First-principles data

hexagonal ruthenium (P63/mmc, #194), Cl-F pair (Cl off-centre on a vacant Ru site and F off-centre on a vacant Ru site), 96-site supercell, r = 2.58 Å, lattice-site spacing 2.71 Å, no neighbours of the host in common, Cl with 4 Ru neighbours, F with 3 Ru neighbours / PBEsol on rescaled r²SCAN geometries (remark: the same calculation in r2SCAN missed its lab check on indium's pairs in Cu and Ag; may include binding to the vacancies beside the guests) / pair binding energy (positive when binding is favorable): 1.262 eV